{"formula": "Hf2TaC3", "sg": "C2/m", "case": "(100) surface, 20.4 Å film", "xc": "DFT (PBE)", "work function φ [eV]": 3.72}
{"formula": "rutile-type IrO₂(100)", "case": "t_film = 6.7 Å", "xc": "DFT (PBE)", "work function φ [eV]": 6.27}